{"compound": "Ni5SbTe2", "space_group": "I4/mmm, tetragonal", "method": "r2SCAN+rVV10", "crystallographic density Dx [g/cm³]": 8.236, "⟨dNN⟩ [Å]": 2.506, "a-axis length [Å]": 3.773, "lattice constant c [Å]": 18.99, "avg. NN distance at the Sb site (12 neighbors) [Å]": 2.601}
{"compound": "NaRbAu2", "space_group": "P4/mmm", "method": "r2SCAN", "crystallographic density Dx [g/cm³]": 7.669, "⟨dNN⟩ [Å]": 3.125, "a-axis length [Å]": 3.763, "lattice constant c [Å]": 7.684, "avg. NN distance at the Na site (14 neighbors) [Å]": 3.362}
{"compound": "NbH", "space_group": "Cccm", "method": "r2SCAN", "crystallographic density Dx [g/cm³]": 7.519, "⟨dNN⟩ [Å]": 1.931, "a-axis length [Å]": 3.502, "lattice constant b [Å]": 4.837, "lattice constant c [Å]": 4.897, "avg. NN distance at the Nb site (4 neighbors) [Å]": 1.931, "observed": "NbH (phase not stated): density = 7.6 g/cm³"}
{"compound": "ZnTaHf", "space_group": "Ima2, orthorhombic", "method": "r2SCAN", "crystallographic density Dx [g/cm³]": 13.24, "⟨dNN⟩ [Å]": 2.662, "a-axis length [Å]": 4.945, "lattice constant b [Å]": 6.546, "lattice constant c [Å]": 6.582, "avg. NN distance at the Zn site (10 neighbors) [Å]": 2.720}